Simulation summary

With PBE+D3(BJ), we obtain for a substitutional S impurity at the Br site (S_Br) in ordered KBr₀.₇₅Cl₀.₂₅ [Im3̄m] (1/12 substitution) a total spin moment m_s of the cell of 1 μB and a largest atomic spin magnetic moment of 0.788 μB.

With LDA, we obtain for a rocksalt hafnium carbide(110) slab [Fm3̄m] (11.3 Å thick layer) (remark: doubtful) a DOS at the Fermi level of 0.323 states/eV per atom.

Calculations on the (112̄0) facet of PtAu intermetallic [P6̄m2] (8.3 Å thick layer) with GGA-PBEsol yield an E_surf of 1.70 J m-2.

With PET-OMat-S (machine-learned potential), we obtain for an orthorhombic magnesium germanium nitride(100) slab [Pna2₁] (13.9 Å thick layer) an E_surf of 1.60 J m-2.

Experiment gives undoped AgCl (rock-salt, Fm-3m) a band gap of 3.2 eV (300 K, indirect). Calculations on a neutral O interstitial in rock-salt AgCl [Fm-3m] (32-atom cell) with GFN1-xTB (tight binding) yield a calculated largest energy gap near the Fermi level of 1.806 eV and a calculated energy gap between occupied and unoccupied states of 1.806 eV.

With PBE+rVV10L, we obtain for a two-dimensional (2D) nanosheet of 1T-titanium diselenide (3L) an electronic density of states near the Fermi level (within about 0.2 eV) of 0.280 states/eV per atom.

Calculations on a two-dimensional (2D) nanosheet of ZrNBr (zirconium nitride bromide) [Pmmn] (2L) with HSE06@PBE yield a CBM depth below vacuum of 3.91 eV.

Calculations on the (110) facet of titanium vanadium silicide TiVSi₄ [F222] (8.1 Å thick layer) with WC yield an electronic density of states near the Fermi level (within about 0.2 eV) of 0.634 states/eV per atom.

Calculations on the (010) facet of tantalum vanadium oxide TaVO₅ [P2₁/m] (9.4 Å thick layer) with GGA-PBE yield an E_surf of 0.62 J m-2.

Calculations on the (11-20) surface of SrCdF4 [R-3m] (5.9 Å film) with LDA yield a CBM depth below vacuum of 2.61 eV.

With GGA-PBE, we obtain for a sheet of Nb3Br8 [R-3m] (2 layers) a CBM depth below vacuum of 4.34 eV.

With GGA-PBEsol, we obtain for a tetragonal thallium indium ditelluride(100) slab [I4/mcm] (12.6 Å thick layer) a CBM depth below vacuum of 4.44 eV.

Calculations on PbSi2 [P-6m2] with GGA-PBEsol yield an electronic density of states near the Fermi level (within about 0.4 eV) of 0.207 states/eV per atom.

Calculations on the (001) facet of PdTe₂ (palladium ditelluride) [Pa3̄] (6.6 Å thick layer) with GGA-PBE yield an ionization energy of 4.84 eV.

With LDA, we obtain for a CGeSi₂(112̄0) slab [P3m1] (8.6 Å thick layer) a CBM depth below vacuum of 4.71 eV.

Calculations on the iron ruthenium zinc germanide FeRuZnGe [I4/mmm] with GGA-PBEsol (remark: doubtful: it includes the strain energy of another functional's geometry) yield a mixing energy relative to Ru₂ZnGe and Fe₂ZnGe in the P4/mmm structure of 10.69 meV atom⁻¹.